Calculated properties

freestanding rutile-type GeO2 (P42/mnm) nanosheet with (101) faces and a thickness of 5 cation layers, zero adsorbate coverage by LDA on r2SCAN+rVV10 geometries (remark: not checked against measurements) → surface energy (mean of both faces) 1.95 J/m², energy relative to the bulk rutile (P42/mnm) phase 562.5 meV per cation, magnitude of the difference between its faces' vacuum levels 0.00 eV
interstitial H near the interfaces of the Si(001)/SiO2/HfO2 stack, 0.2 Å into the Si from interface 1, the upper (001) face of Si against SiO2, bonded to 2 Si at charge +1, bonded to 1 Si at charge -1, Fermi level at the VBM of Si, against H2 molecules by HISS (remark: one site in one model; not checked against measurements) → formation energy (charge +1) -0.01 eV, formation energy (charge 0) 0.82 eV, formation energy (charge -1) 2.10 eV
the reaction SiH4* → SiH3* + H* on Mo(110) precovered with 1.7 (CH3)3CN per nm², 1.75 nm² cell by harmonic transition-state theory on rev-vdW-DF2 (remark: this method missed its lab check on clean surfaces' barriers; an adsorbed state may be short-lived; no saddle was found on the path) → log10 of the backward rate constant in s⁻¹ (300 °C, per site at unit coverages) 9.8
gaseous SiHBr2⁺, singlet, cation of: dibromosilyl radical by ωB97X-D3(BJ) → harmonic wavenumber (mode 1 of 6 in ascending order) 137 cm-1, harmonic wavenumber (mode 2 of 6 in ascending order) 448 cm-1, harmonic wavenumber (mode 3 of 6 in ascending order) 509 cm-1, harmonic wavenumber (mode 4 of 6 in ascending order) 617 cm-1, harmonic wavenumber (mode 5 of 6 in ascending order) 800 cm-1, harmonic wavenumber (mode 6 of 6 in ascending order) 2352 cm-1